Compound, Symmetry, System, Method, Remark, Result, measured
ordered MnGe0.25Si0.75, R3, -, r²SCAN, -, formation enthalpy -0.24 eV atom⁻¹, -
La3SnO6, R-3, -, r²SCAN, -, K0 116 GPa, -
Hf3TaN2, P-3m1, -, r²SCAN, -, average volume per atom 14.8 Å^3/atom, -
nickel dichromate, P21, temperature: 300, "Boltzmann equation in PET-OMat, on a structure that the potential relaxed and DFT didn't", without scattering by spins, MLIP-based phonon thermal conductivity in the b direction at room temperature from Boltzmann transport theory 1.02 W/m-K; MLIP-based BTE lattice thermal conductivity along c at room temperature 1.23 W/m-K, -
SrLaFeMoO6, P21, -, r²SCAN, -, average volume per atom 12.4 Å^3/atom, -
BeGa2GeN4, P-42m, compare: mixture, GGA-PBEsol, -, V0 (PBEsol) 10.28 Å^3/atom; PBEsol formation energy -0.632 eV atom⁻¹, -
Rh2WO6, P42/mnm, -, r2SCANh, -, average volume per atom 10.7 Å^3/atom, -
LiCuO2, C2/m, "temperature: 600, bands: hse06, doping: 21", "Boltzmann transport at a constant relaxation time (r2SCAN's bands fitted to HSE06's, with spin-orbit coupling)", -, "Seebeck coefficient at 600 K and an electron concentration of 10²¹ cm⁻³ in the constant relaxation time approximation -160 μV/K; conductivity mass for n-type doping of 10²¹ cm⁻³ at 600 K 0.98 m₀; n-type Fermi surface complexity factor Nv*K* (10²¹ cm⁻³, 600 K) 6.3; doping-optimized n-type power factor at 600 K for a 10 fs scattering time 73.4 μW/(cm K²); best-axis power factor S²σ at optimal electron doping at 600 K for a relaxation time of 10 fs 129.4 μW/(cm K²); thermoelectric power factor (PF) anisotropy ratio, best/worst axis, with electron doping optimized for the best axis (T = 600 K) 125.2", -
SmBiAl2Mo2O12, P21, -, r2SCAN+U, 4f levels left out, "calculated smallest direct band-gap energy Eg,dir 2.35 eV", -
HfIrSn, P-62c, -, r²SCAN, -, calculated density 14.33 g/cm³; E_hull (compound itself excluded from the hull) 19 meV/atom; atomisation energy per atom 6.36 eV atom⁻¹; density of states at the Fermi level 0.40 per eV per atom, -
tetragonal pentatungsten trisilicide, -, -, r²SCAN, -, hardening of the highest Raman-active phonon for 1% linear compression 26.3 cm⁻¹, -
Ag3PSe4, C2, "temperature: 600, doping: 21", a constant relaxation time in r2SCAN with spin-orbit coupling, -, Seebeck coefficient at 600 K and an electron concentration of 10²¹ cm⁻³ in the constant relaxation time approximation -83 μV/K; Seebeck coefficient at 600 K and a hole concentration of 10²¹ cm⁻³ in the constant relaxation time approximation 164 μV/K, -
CsInAs4, C2, -, r2SCAN+rVV10, -, calculated density 4.69 g/cm³; E_hull (compound itself excluded from the hull) 22 meV/atom; atomisation energy per atom 2.99 eV atom⁻¹, -
TiSnO4, Pca21, -, r²SCAN, -, net spin moment 0.00 μB per atom, -
aluminum perrhenate, R3, -, r2SCANh, -, net spin moment 0.00 μB per atom, -
ordered Cd0.5Zn0.5P2, C2, -, HSEsol, -, "calculated smallest direct band-gap energy Eg,dir 2.34 eV; calculated energy gap including spin-orbit interaction 1.96 eV; calculated density 3.87 g/cm³; E_hull (compound itself excluded from the hull) 45 meV/atom", -
Mo2GaC MAX phase, -, -, GGA-PBEsol, -, G-modulus 106 GPa; elastic modulus 272 GPa, -
titanium borate, C2/c, -, r2SCAN+U, the magnetic order is undecided, maximum on-site magnetic moment 0.75 Bohr magnetons; net magnetization 0.25 T; FM stabilisation energy against the most favourable competing order 0.0 meV per magnetic atom, -
(0001)-oriented boron nitride surface, P63/mmc, -, r²SCAN, -, ionization energy 6.06 eV, -
BaFeN3, Amm2, -, HSE06, -, "calculated smallest direct band-gap energy Eg,dir 0.59 eV", -
(041)-oriented MgCoB4 surface, Pbam, spin polarization neglected, r²SCAN, -, surface energy γ 2.14 J/m², -
ScTi3Mo3, R-3, start: r²SCAN, G0W0@r2SCAN, -, τe at 2 eV (G₀W₀) 5.6 fs; inelastic mean free path of electrons at 2 eV from one-shot GW 1.3 nm; G0W0 quasiparticle lifetime of holes 2 eV below the Fermi level 3.4 fs; hole IMFP at 2 eV (G0W0) 0.6 nm; inelastic mean free path of electrons at 5 eV from one-shot GW 0.4 nm, -
(211)-oriented Ru3Ge4Sb3 surface, Im-3m, -, r²SCAN, -, surface energy γ 0.86 J/m², -
4H-gallium nitride, P63mc, temperature: 300, r²SCAN, -, lattice thermal conductivity along [001] at room temperature obtained by solving the BTE with r2SCAN force constants 162.71 W/m-K; increase in κL from natural abundance to isotopically pure at room temperature in r2SCAN 38.1 %, "GaN (wurtzite, P63mc): thermal conductivity 225 W/(m K) (along c, low defect density, natural isotopes)"
KSi2P3, C2/c, temperature: 300, "Boltzmann equation in PET-MAD, on a structure that the potential relaxed and DFT didn't", -, "average lattice thermal conductivity at room temperature from the Boltzmann transport equation with a machine-learned potential 2.98 W/m-K; κph at room temperature along the most thermally conductive direction, from the BTE using a machine learning potential (MLP) 4.06 W/m-K; κL along the lowest-κ direction at room temperature (MLIP, BTE) 0.89 W/m-K; anisotropy factor κ_lat(max)/κ_lat(min) at room temperature from the BTE with MLIP force constants 4.55; MLIP-BTE average κ_lat at room temperature with no isotope scattering 3.00 W/m-K; average phonon linewidth-to-frequency ratio at room temperature from the Boltzmann transport equation with a machine-learned interatomic potential 1.27 %", -
Ba8AgP5, P1, -, r2SCAN+rVV10, -, calculated density 4.82 g/cm³; E_hull (compound itself excluded from the hull) -3 meV/atom; atomisation energy per atom 3.92 eV atom⁻¹, -
Zn5Be3Te8, P-4, -, HSE06, -, net spin moment 0.00 μB per atom, -
Co2NiB, Pnma, -, r²SCAN, -, maximum on-site magnetic moment 1.56 Bohr magnetons; net magnetization 1.03 T; Fermi-level spin polarization magnitude 59 %; FM stabilisation energy against the most favourable competing order 15 meV per magnetic atom, -
ordered Cd0.25Zn0.75Te, P-43m, -, HSEsol, -, static dielectric constant ε0 10.0, -
mercury sulfide, P63/mmc, -, r2SCAN+D4, -, net spin moment 0.00 μB per atom, -
Be2Mn2Al3Rh5Se16, P2/m, -, HSE06, -, "calculated smallest direct band-gap energy Eg,dir 1.41 eV", -
YScNi2Sb2, P-4m2, temperature: 300, HSE06, -, "lattice thermal conductivity along the c axis at room temperature (BTE, HSE06) 7.71 W/m-K; HSE06 isotope effect P = κ_pure/κ_nat − 1 on the lattice thermal conductivity at room temperature 3.4 %", -